Calculated properties

formula  symmetry  system  method  remark  result
6-atom Zn cluster on bare β-Mo2N(001)  -  most favorable adsorption geometry found, cluster unreacted with the surface  RPBE  the same calculation in r2SCAN+rVV10 missed its lab check  Eb/n relative to isolated adatoms (positive = attractive) 0.12 eV; energy to remove one atom from the cluster as an isolated adatom 0.04 eV; E_f/atom, referenced to the bulk metal -0.21 eV; binding energy per atom relative to free atoms (positive = bound) 0.95 eV; energy to split into supported clusters of 4 and 2 atoms 0.78 eV; energy to split into supported clusters of 3 and 3 atoms 0.75 eV
amorphous In-Ga oxide (In:Ga = 1:5)  -  O atom (neighbours Ga at 1.91 Å (which has 4 O), Ga at 2.00 Å (5 O), In at 2.18 Å (5 O), In at 2.33 Å (6 O)), defect-free, quenched sample 5, 1 eV broadening, energy scale calibrated to ZnO's measured peak  r²SCAN with half a core hole  such values missed their lab check; a learned potential made the glass  onset energy of the oxygen K-edge NEXAFS spectrum at the 0.25 Mb level 532.60 eV; normalized first moment of the O K-edge XAS spectrum over 528–548 eV 538.73 eV; E_peak (O K-edge XAS, peak 1 of 4) 534.4 eV; energy of the 2nd of 4 peaks in the O K-edge XANES 537.8 eV; O K-edge XAS peak energy E_peak (3rd of 4) 539.2 eV; E_peak (O K-edge XAS, peak 4 of 4) 542.8 eV
Mg diffusion along the coincidence interface of Cu(001) with TiN(001)  -  matched at 13:9 surface cells, rotated by 33.7°, TiN strained by 1.5% and 1.5%  PBEsol  the same calculation in r2SCAN missed its lab check; an idealized interface  ΔE_sub of Mg relative to the most stable Mg state there 0.00 eV; E(Mg_Cu + V_Cu pair) − E(most stable Mg state there) 0.24 eV; excess energy of interstitial or interstitialcy Mg over the most favorable Mg state there 0.30 eV
interstitial metal impurity, Ni, in hydrogenated amorphous Si with 10 at.% H  -  total charge 0, sample mean over the set of cells  r2SCAN  a learned potential made the glass; a saddle is unconfirmed  M_tot at the migration TS 0.0 μ_B; NN distance of Ni (migration transition state, TS) 2.22 Å; elastic strain energy of the glass network at the migration transition state -0.07 eV
fluorinated α-Al2O3(0001), with 10.2 F per nm²  -  reaction Al(dmae)2* + F* → Al vacancy + AlF(dmae)2(g) (dmae = 2-dimethylaminoethoxide) at a top Al atom (originally bonded to 3 F and 3 O), in a rebuilt form of the surface, 1.37 nm² cell  HSE06-D3(BJ)//r²SCAN+rVV10  not checked against measurements; the surface has many rebuilt forms, and lower ones may exist  energy cost of releasing the etch product from the surface into the gas phase 6.45 eV
polar orthorhombic (Pca21) Hf0.5Zr0.5O2  -  (011) film at -1% biaxial strain, one quasi-random Hf16Zr16O64 cell, lowest unconstrained path found for polarization reversal in 32 formula units  LDA  not checked against measurements  energy barrier to polarisation reversal, ΔEb 34.9 meV per formula unit
MgZnSe2  P-4m2  Na replacing Zn (Na(Zn)), alloy with an ordered atomic arrangement  DD-RSH-CAM  -  shortest Na–Se separation, defect charge +2 2.60 Å; Na dopant offset from the lattice site at q = +2 0.96 Å; shortest Na–Se separation, defect charge +1 2.59 Å; Na dopant offset from the lattice site at q = +1 0.77 Å; shortest Na–Se separation, defect charge -1 2.68 Å; Na dopant offset from the lattice site at q = -1 0.02 Å
polar orthorhombic (Pca21) HfO2 with Eu on 12.5% of the cation sites and compensating vacancies on 3.12% of the O sites  -  fully relaxed, one Hf28Eu4O62 SQS, lowest unconstrained polarization switching pathway found for 32 f.u.  r2SCAN  not checked against measurements  energy barrier to polarisation reversal, ΔEb 45.5 meV per formula unit
the gas-phase ligand exchange IrHF5 + BH3 → IrH2F4 + BH2F  -  -  ωB97X-D3(BJ)  -  distance between the Ir and F atoms of the reacting bond in the first reactant 1.91 Å; MBO(Ir–F) for the reacting bond in the first reactant 0.77; q(Ir) (Hirshfeld, reactant 1) 0.77 e; internuclear distance of the reacting B–H bond in the second reactant 1.20 Å; Mayer bond order of the second reactant's reacting boron–hydrogen bond 0.98; Hirshfeld charge on B in the second reactant 0.18 e
hydroxylated α-cristobalite SiO2(101) (single silanols, 4.9 OH/nm²)  -  reaction O-Si(OEt)3* + N2H4 → O-Si(OEt)2(NHNH2)* + EtOH (co-reactant's ligand exchange; following O-H* + Si(OEt)4 → O-Si(OEt)3* + EtOH; the grafted Si is bonded to one O of the surface), simulation cell of area 1.63 nm²  HSE06-D3(BJ)//r²SCAN+rVV10 with a ωB97M-V cluster correction  not checked against measurements  ΔE_ads of the pre-reaction complex (negative when bound) -0.86 eV; final-state energy with the by-product desorbed, referenced to the isolated reactants 0.53 eV; reaction energy from isolated reactants to adsorbed products (before desorption) -0.02 eV; energy cost of releasing the product molecule from the surface into the gas phase 0.55 eV
sphalerite (ZnS)  -  Pb replacing Zn (Pb(Zn)), spin magnetic moments of 0 and 1 μB in charge states +2 and +1, respectively  HSE06  -  ΔQ (+2/+1) 2.03 amu^½ Å; ΔR_max between charge states +2 and +1 0.13 Å
amorphous ternary oxide containing indium and gallium in a mole ratio of 3 to 1  -  O atom (neighbours Ga at 1.86 Å (which has 4 O), In at 2.05 Å (4 O), In at 2.37 Å (6 O); 2.42 Å from the defect) at an O vacancy (charge 0; the missing O was bonded to 2 In and 1 Ga; nearest metals In at 1.6 Å, Ga at 1.6 Å, In at 2.3 Å, In at 3.2 Å and Ga at 3.5 Å), broadening of 1 eV, energy axis shifted so the ZnO peak matches experiment  r²SCAN with half a core hole  such values missed their lab check; a learned potential made the glass  onset energy of the oxygen K-edge NEXAFS spectrum at the 0.25 Mb level 530.78 eV; normalized first moment of the O K-edge XAS spectrum over 528–548 eV 538.57 eV; E_peak (O K-edge XAS, peak 1 of 5) 531.8 eV; energy of the 2nd of 5 peaks in the O K-edge XANES 534.2 eV; O K-edge XAS peak energy E_peak (3rd of 5) 537.3 eV; E_peak (O K-edge XAS, peak 4 of 5) 540.1 eV
pristine (001) facet of monoclinic-phase ZrO2  -  ordered monolayer of the amine C12H27N (R-NH2 → RNH2*, R = dodecyl), surface density 3.73 molecules per nm², 1 in each cell  optB88-vdW on rev-vdW-DF2 geometries  this kind of calculation missed its lab check; such changes were mostly too negative; the surface may rebuild to a lower form  surface-dipole contribution to the work function change on coating (vacuum-level step, no band bending) -2.33 eV
chemisorbed Si on stepped Mo(321)  -  1.8 Si atoms per nm², energetically preferred site  BEEF-vdW on rescaled rev-vdW-DF2 geometries  the same calculation in rev-vdW-DF2 missed its lab check on pure metals  adsorption energy of Si relative to elemental solid Si, negative if exothermic -1.49 eV
otherwise H-terminated Si(001)-(2×1) with nonrebonded SB steps  -  reaction GeCl4(g) → GeCl3* + Cl* (dissociative adsorption) at two neighbouring atoms of a step's edge (bare Si and bare Si), surface supercell of 4.73 nm²  r²SCAN+rVV10  -  d(Ge-Si) of the new bond, product 2.43 Å; d(Cl-Si) of the new bond, product 2.08 Å
MoN  Pnma  dissolved Ge, rich limits set by the pure elements or spontaneous vacancies, ignoring other compounds  PBEsol on r²SCAN geometries  the same calculation in r2SCAN missed its lab check; the perfect host can distort, which makes this less sure; this route is in doubt  equilibrium activation energy for diffusion by the Mo vacancy mechanism, relative to its most stable site (Mo-rich limit) 3.33 eV; N-rich equilibrium activation enthalpy of diffusion via V_Mo, with its most stable site as the zero of energy 2.26 eV
rutile SnO2  P42/mnm  vacant Sn site adjacent to Sb replacing Sn (Vac(Sn)–Sb(Sn)), charge -2, spin 1/2, about C1 symmetry, nucleus: Sn with 6 O at 2.06 to 2.07 Å, 3.56 Å from the atom with the most spin  HSE06  not fully relaxed; the isotropic part lacks core polarization  isotropic component of the tin-119 hyperfine tensor 23.2 MHz; anisotropic ¹¹⁹Sn hyperfine coupling constant b (A∥ = a + 2b) -0.86 MHz
As2Se3  C2/m  Rh replacing As (Rh(As)), Wyckoff position 4i, 6-fold coordinated by Se at 2.68 Å on average, Δμi = 0 for all elements (elemental references)  r²SCAN+rVV10 with HSE06 band edges  not checked against measurements  formation energy with the Fermi level at midgap -1.09 eV; ground-state defect charge for EF − EV = Eg/2 0.00 e
hydroxylated wurtzite ZnO(0001), with 5.6 bridging OH per nm²  -  surface O atom (bonded to 2 Zn, and to Ga of the adsorbate; 0.1 Å above the adsorbate-free surface's top heavy atom) beside the adsorbed product of the step O-H* + O-GaMe2* → (O)2GaMe* + CH4 (earlier: GaMe3 binds at O-H and loses Me as CH4), coverage 0.92 per nm²  r²SCAN on r²SCAN+rVV10 geometries  the slab has an unscreened polarization field; the product may have lower forms  ground-state partial charge on O from Bader analysis -1.30 e; net Bader charge of the core-ionized oxygen atom, core-hole charge included -0.80 e
amorphous ternary oxide containing indium and gallium in a mole ratio of 1 to 1  -  O atom (bonded to 1 In and 2 Ga at 1.83 to 2.16 Å) (the lower in coupling of 2 such), sample 6, generated by quenching, no defect introduced  HSE06 on r²SCAN geometries  such values missed their lab check; a learned potential made the glass  ¹⁷O QCC (C_Q) 5.43 MHz
ZrSiO4  I41/amd  vacancy of O next to a vacancy of O, charge -3, spin 1/2, about C1 symmetry, nucleus: O with 1 Si at 1.71 Å and 2 Zr at 2.12 to 2.20 Å, 3.9 Å from the atom with the most spin  DD-PBE0 on HSE06 geometries  -  isotropic ¹⁷O hyperfine constant A_iso 6.72 MHz; A_dip(¹⁷O) (A∥ = A_iso + 2A_dip) -1.26 MHz; electric quadrupole interaction constant eQV_zz/h of O-17 -3.16 MHz; Voronoi atomic spin population ρ -0.004 electrons
B-doped ZnO (P63mc, 1.39% of Zn sites substituted, 5.9×10²⁰ cm⁻³)  -  without spin-orbit coupling, periodic arrangement of neutral dopant atoms, undoped bulk r2SCAN cell dimensions  LAK on r²SCAN geometries  not checked against measurements  EF relative to the CB edge (undoped host, equal number of excess electrons, jellium countercharge) 0.836 eV
amorphous ternary oxide containing gallium and zinc in a mole ratio of 1 to 1  -  O atom (bonded to 3 Ga; 2.63 Å from the defect) at an O vacancy holding one H (charge -1; as H on metal; the missing O was bonded to 2 Ga and 1 Zn; nearest metals Ga at 1.2 Å, Ga at 1.7 Å, Zn at 2.7 Å, Ga at 3.5 Å and Zn at 3.6 Å)  HSE06 on r²SCAN geometries  such values missed their lab check; a learned potential made the glass; metals trap two of the electrons  ¹⁷O QCC (C_Q) 5.44 MHz
TiO2:Gd,H (rutile, 1 Gd_Ti + 1 H_i in 16 f.u.)  -  most stable of the configurations tested, unstressed, P1 space group  PBEsol  not checked against measurements; the rutile cell can't hold a distortion that may lower it; 4f levels left out  theoretical energy band gap 1.98 eV